Computed values

ScZrNi4Al2 (space group P-6m2)
functional: DFT (r2SCAN)
density of states within about 0.2 eV of the Fermi level: 0.728 states/eV per atom
shear modulus (Hill average): 54.36 GPa
Young's modulus (Hill average): 144.7 GPa
elastic constant C11: 227.6 GPa
elastic constant C12: 115.9 GPa
elastic constant C13: 100.5 GPa

TiNi2Si3 (space group R3m), at a pressure of 3 GPa
functional: WC
density of states within about 0.2 eV of the Fermi level: 0.264 states/eV per atom

Ti4CoAu3 (space group P4/mmm)
functional: DFT (r2SCAN)
formation energy: -0.42 eV/atom

ZrS2Br2 (space group C2/m)
functional: GLLB-SC
calculated band gap: 2.60 eV

SrO (space group Pm-3m), at 20 GPa
functional: DFT-LDA
hole mass (harmonic mean over directions): 0.722 m_e

TiSiC2 (space group P6_3mc), strained +2.4% in shear between [0001] and [11-20]
functional: DFT (PBEsol)
remark: without LO-TO splitting
highest zone-center phonon frequency: 792 cm-1

WCu7 (space group Fm-3m)
functional: DFT (PBEsol)
bulk modulus: 179 GPa

MoMnNi6 (space group P-6m2)
functional: r²SCAN+rVV10
remark: doubtful: it includes the strain energy of another functional's geometry
formation energy: -0.08 eV/atom